Computed values

DFT-PBEsol run on cadmium grain-boundary diffusion along the CSL Σ5 (210)[001] symmetric tilt boundary in face-centred cubic copper (remark: the same calculation in r2SCAN missed its lab check) finished: relative energy of substitutional Cd, referenced to the most stable Cd state there = 0.07 eV, relative energy of the substitutional Cd–vacancy pair on Cu sites, referenced to the most stable Cd state there = 0.00 eV